Calculations on a Ga atom (bonded to 4 O at 1.84 to 1.86 Å) in a-InGaZnO4 at a low density of 5.24 g/cm³ (non-defective cell, melt-quench realization 6) with r2SCAN with semicore states (remark: such values missed their lab check; a learned potential made the glass) yield a quadrupole coupling C_Q of ⁷¹Ga of 11.4 MHz.